Ti4BN2 (space group Cmcm, no. 63), isolated Y solute atom
functional: DFT-r2SCAN
solution energy of Y: 1.18 eV
ΔH_sol(Y) at saturation: 1.47 eV
change in supercell volume due to one Y atom: 10.3 Å^3

MoPt3Si4 (space group Pnma), dilute Y solute
functional: DFT-r2SCAN
solution energy of Y: 0.03 eV
ΔH_sol(Y) at saturation: 3.08 eV
change in supercell volume due to one Y atom: 13.1 Å^3